{"formula": "rhombohedral Ni₂Cu₄Al", "sg": "R3m, no. 160", "xc": "PET-OMat-S (machine-learned potential)", "lowest zone-center optical phonon frequency (negative if imaginary) [1/cm]": 55.88}
{"formula": "YMn4Al8", "sg": "I4/mmm", "case": "neutral Y-on-Al antisite (12-fold site), 26-atom cell", "xc": "r²SCAN+rVV10", "density of states N(E) averaged over approximately EF ± 0.4 eV [states/eV per atom]": 0.617}
{"formula": "Ca4BiTe2I", "sg": "I4/mmm", "case": "Ge substituting for Bi, 1 in 4", "xc": "HSE06", "remark": "doubtful: it includes the strain energy of another functional's geometry", "energy of substitution [eV]": 1.72}
{"formula": "tetragonal Hg₂SiS₄(100)", "sg": "I4̄2m, no. 121", "case": "8.7-Å-thick slab", "xc": "HSE06", "calculated electronic band gap [eV]": 2.86}